r2SCAN meta-GGA predicts that the point defect C_B in HfV2B6 [P-31m, No. 162] (sublattice concentration 1/18) has a density of states within about 0.4 eV of the Fermi level of 0.436 states/eV per atom.

HSE06 hybrid DFT predicts that SrCa2Au [Pnma] has a density of states within about 0.4 eV of the Fermi level of 0.720 states/eV per atom.

GGA-PBEsol predicts that the point defect Bi_Zr (8-fold site) in Mn5Si3-type Zr5Si3 [P63/mcm, No. 193] (doped with 10% bismuth) has a density of states within about 0.4 eV of the Fermi level of 0.656 states/eV per atom.

rMS-RPBEl predicts that Ta3VPd4 [I4mm] has a density of states within about 0.4 eV of the Fermi level of 0.717 states/eV per atom.

GGA-PBEsol gives NbMo2RuN4 [P3m1] a density of states within about 0.4 eV of the Fermi level of 0.520 states/eV per atom.

GGA-PBEsol gives the point defect C_i^0 in PtAu3 [Pmm2, No. 25] (32 atoms per supercell) a density of states within about 0.4 eV of the Fermi level of 0.407 states/eV per atom.

r2SCAN meta-GGA gives HfTaSeS3 [Pm, No. 6] a density of states within about 0.4 eV of the Fermi level of 0.358 states/eV per atom.

LDA (VWN) predicts that Pt4Au [C2/m, No. 12] has a density of states within about 0.4 eV of the Fermi level of 1.274 states/eV per atom.

GGA-PBEsol gives the point defect Pb_V in A15 V3Co (sublattice concentration 1/24) a density of states within about 0.4 eV of the Fermi level of 1.037 states/eV per atom.

r²SCAN+rVV10 predicts that W2B [I4/mcm, No. 140] has a density of states within about 0.4 eV of the Fermi level of 0.503 states/eV per atom.

r2SCAN meta-GGA predicts that Co2PtCu5 [Cmmm, No. 65] has a density of states within about 0.4 eV of the Fermi level of 0.558 states/eV per atom, a spin polarisation near the Fermi level of -49.93 % and a largest spin moment on one atom of 2.013 μB.

HSE06 hybrid DFT predicts that the point defect V_Pt^0 (next to 2 Al and 10 Pt) in Pt5Al [P-62m, No. 189] (36 atoms per supercell) has a density of states within about 0.4 eV of the Fermi level of 0.680 states/eV per atom.

GGA-PBEsol predicts that cubic perovskite SrFeO3 has a density of states within about 0.4 eV of the Fermi level of 0.238 states/eV per atom, a spin polarisation near the Fermi level of -33.64 % and a largest spin moment on one atom of 2.713 μB. Measurements on it find an ordered moment of 2.7 μB (cubic perovskite, for Fe, spiral order, near-stoichiometric oxygen).

DFT-LDA gives a neutral Ca vacancy in Ca2LaGa6 [P-31m] (54-atom cell) (remark: doubtful: the cells may differ in a second way, such as a distortion that only some of them made, so their differences needn't come from the stated change) a density of states within about 0.4 eV of the Fermi level of 0.498 states/eV per atom.

GGA-PBEsol gives HgHfTiAg [Cmm2, No. 35] a density of states within about 0.4 eV of the Fermi level of 0.568 states/eV per atom, a shear modulus (Hill average) of 42.33 GPa, a Young's modulus (Hill average) of 113.5 GPa, a Poisson's ratio (Hill average) of 0.341, a longitudinal speed of sound in a polycrystal of 3.844 km/s and a transverse speed of sound in a polycrystal of 1.888 km/s.

r2SCAN meta-GGA gives AgCu2AsSe4 [Fmm2, No. 42] a density of states within about 0.4 eV of the Fermi level of 0.228 states/eV per atom.